Ga4Zn3Sr2Si in P-4m2, neutral Si_{i} center, 30 atoms/cell
functional: optPBE-vdW
DOS near E_F (about ±0.4 eV): 0.299 states/eV per atom

TaNb3Ir8 in P1
functional: PET-OMat-S (machine-learned potential)
bulk elastic modulus: 276 GPa